DFT results

formula & case & method & remark & result \\
\hline
clean molybdenum (110) surface & reaction AlMe2(OiPr) → C5H12AlO* + H* (by C-H scission; AlMe2(OiPr) = isopropoxodimethylaluminium), surface cell area 1.12 nm² & r²SCAN+rVV10 & not checked against measurements; other bonds change too & reaction energy from the separated reactants to the adsorbed products -3.83 eV \\
elementary step SiClCH₃* + * → CH₃* + SiCl* on Ru(0001) & - & RPBE//rev-vdW-DF2 & not checked against measurements & surface reaction energy ΔE, each adsorbate in its own cell 0.03 eV \\
amorphous SiO$_2$ surface bearing 4.1 OH groups per nm² & reaction CH3O3S* + H* → MeSO3H at a full inhibitor layer of methanesulfonic acid (bound by MeSO3H + OH* → CH3SO3* + H2O; 3.4 per nm²), surface cell area 1.45 nm² & HSE06-D3(BJ)//r²SCAN+rVV10 & r2SCAN+rVV10 missed its lab check on layers' densities and losses; one patch of a glass that a learned potential made; the slab has a lower form & ΔE$_r$ (gaseous product desorbed) 2.19 eV \\